compound; symmetry; case; functional; remark; result
tetragonal AgIn3P2Te2; P-4m2; Cu_i; r2SCAN+rVV10; with one Ag atom pushed out of its site; relaxation volume of one Cu interstitial 6.8 Å3
rhombohedral KNdO2; R-3m; Cu_i; r2SCAN meta-GGA; 4f moments left out; "relaxation volume of one Cu interstitial 4.0 Å3; change in the cell's net magnetic moment due to a single copper interstitial 0.00 μ_B"
NaPrSe2; R-3m; interstitial Cu; r2SCAN+rVV10; in a cell of 12 atoms; relaxation volume of one Cu interstitial -1.0 Å3